According to PBEsol on rescaled r²SCAN geometries (VASP), substitutional Y solute on the Al site at a coherent (111) twin boundary in aluminium (Al) in #225 (remark: not checked against measurements; the reference site may not be converged) has a segregation energy (on the site nearest the fault plane, negative if bound) of -0.065 eV and a segregation energy (on the lowest site near the fault, negative if bound) of -0.095 eV.

According to RPBE//r²SCAN+rVV10, the reaction benzotriazole → C6H4N3* + H* (by C-H scission) on bare Ru(0001) (1.01 nm² cell) (remark: not checked against measurements) has a reaction energy (from the separated reactants to the adsorbed products) of -0.26 eV.

At the r2SCAN level, an O atom (bonded to 3 Ga; 3.28 Å from the defect) at interstitial H (charge -1; as a hydroxyl; nearest metals Ga at 2.5 Å, In at 2.5 Å, Ga at 2.5 Å, Ga at 2.8 Å and In at 2.9 Å) in non-crystalline In-Ga oxide of metal composition In:Ga = 1:5 (remark: such values missed their lab check; a learned potential made the glass; metals trap two of the electrons, and in HSE06 such forms are almost never as stable as charge +1) shows a quadrupole coupling C_Q of ¹⁷O of 4.91 MHz and a field-gradient asymmetry η of 0.54.

According to r2SCAN, a regular As-As bond near the Al$_2$O$_3$/As-terminated In$_{0.5}$Ga$_{0.5}$As(001) interface (1.2 Å into the In0.5Ga0.5As from interface 2, the lower As-terminated (001) face of In0.5Ga0.5As against Al2O3, total charge 0, reaction: As-As + H2 → As-H + H-As) (remark: one path at one site in one model; not checked against measurements) has a reaction energy (final less initial state) of -0.08 eV.

According to HSE06 on r²SCAN+rVV10 geometries, Si on the Hf sublattice at the 180° domain boundary on (100) in polar orthorhombic Hf$_{0.5}$Zr$_{0.5}$O$_2$ (Pca2_1, No. 29) (no reversal of the tetragonal pattern, no shift between polar layers, [001]-ordered alternating cation planes, defect charge 0 e, site (0, 0, 0) in the nonpolar parent cell, areal defect density on the wall 1/(51 Å²)) (remark: not checked against measurements; the defect partly reverses its neighbours) has a size of its energy difference between the two domains of 0.008 eV.

At the r²SCAN+rVV10 level, Ta(NtBu)(NEt2)3 adsorbed on amorphous HfO2 with 6.7 OH per nm² (not dissociated, surface concentration 0.42E14 cm-2) (remark: one small patch, and a learned potential made the glass; at best metastable, as a reacted form is lower in r2SCAN+rVV10) shows a deformation energy of the surface of 0.19 eV, a deformation energy of the adsorbate of 0.16 eV, an interaction energy of the deformed adsorbate and surface of -1.86 eV and a nonlocal dispersion term of the adsorption energy of -1.02 eV.

According to r²SCAN with HSE06 band edges, a boron-for-aluminum substitution (B$_{\mathrm{Al}}$) in CuAu-ordered Ga$_{0.5}$Al$_{0.5}$As (alloy with ordered site occupancies, growth conditions best suited to forming the defect, μ_B − μ_B(elemental) = -0.24 eV, μ_Al − μ_Al(elemental) = -1.25 eV) (remark: not checked against measurements) has a formation energy with Fermi level at valence band top (charge 0) of 1.06 eV and a formation energy with Fermi level in mid gap of 1.06 eV.

At the RPBE//r²SCAN+rVV10 level, the reaction Ga(CH3)3(g) + H* → Ga(CH3)2* + CH4(g) (exchange with a surface group; the molecule's C atom bonds to the surface group's H atom, and the rest of the molecule stays on the surface) at a surface N atom on AlN(000-1) with adsorbed H (H adatoms at 0.75 per surface atom, 1.00 nm² cell) (remark: not checked against measurements; includes a rearrangement after desorption) shows a desorption energy of the gaseous product of -0.31 eV.

At the transition-state theory on HSE06-D3(BJ)//r²SCAN+rVV10 level, the reaction O-H* + Hf(MeCp)2Me(OMe) → O-Hf(MeCp)2Me* + MeOH (Hf(MeCp)2Me(OMe) = methoxo(methyl)bis(methylcyclopentadienyl)hafnium) at a full inhibitor layer of butylphosphonic acid (bound by BuPO3H2 + OH* → PC4H10O3* + H2O; 3.4 per nm²), less one molecule per cell, on a-SiO$_2$ slab with 4.1 surface OH per nm² (10 Pa gas pressure, 1.45 nm² cell) (remark: not checked against measurements; a spectator ligand has slipped on or left its metal; from a constrained structure, not a true saddle; one patch of a glass that a learned potential made; the slab has a lower form; with estimated vibrations) shows a log10 of the rate constant of the reaction from the adsorbed state in s⁻¹ (250 °C) of -4.8.

According to r2SCAN, the vacancy–tin complex (V$_{\mathrm{O}}$–Sn$_{\mathrm{Ga}}$) in monoclinic gallium sesquioxide (charge-state-specific ground-state geometry) (remark: not checked against measurements) has a relaxation volume (charge +1, Fermi level at the valence band top) of 1.8 Å³, a relaxation volume (charge +1, Fermi level at the conduction band bottom) of 9.1 Å³, a slope of the formation energy with tensile biaxial strain in the (001) plane (charge +1, Fermi level at the valence band top) of -51 meV/% and a slope of the formation energy with tensile strain under uniaxial stress along [100] (charge +1, Fermi level at the valence band top) of 20 meV/%.

According to B2GP-PLYP-D3(BJ)//ωB97X-D3(BJ), the gas-phase DEA channel IrO(OH)$_2$ + e⁻ → IrO(OH) + OH⁻ (remark: not checked against measurements) has a thermochemical threshold energy at 0 K of 1.09 eV.

According to r²SCAN+rVV10, Mg-Ta co-doped wurtzite AlN with 25% Mg and 12.5% Ta on the cation sites ((0001) film, equibiaxial strain +1%, one SQS realization (Al$_{30}$Mg$_{12}$Ta$_6$N$_{48}$), single polarization domain) (remark: this method missed its lab check) has a piezoelectric constant d33,f of a clamped film (along its normal) of 11.77 pm/V.